Compound  Symmetry  System  Method  Lattice parameter a [Å]  Unit-cell edge length c [Å]  ρ [g/cm3]  Mean NN distance [Å]  Shortest center-to-vertex distance in the Si coordination polyhedron [Å]  Longest Si–neighbour distance in the first coordination sphere [Å]
HfSiC2  R3m  +2.25% uniaxial strain along [0001]  r²SCAN  3.284  68.00  7.233  1.998  1.904  1.994